DFT results

At the LAK on r²SCAN geometries level, a Ga atom (bonded to 4 O; 3.76 Å from the defect) at interstitial H (charge -1; as H on metal; nearest metals In at 1.8 Å, In at 1.9 Å, Zn at 2.8 Å, Zn at 3.0 Å and Zn at 3.3 Å) in amorphous InGaZnO4 of low density (5.24 g/cm³) (remark: such values missed their lab check; a learned potential made the glass; usually not the lowest form at this charge; includes a lasting rearrangement of the glass) shows a ⁷¹Ga NMR quadrupolar coupling parameter C_Q of 17.1 MHz.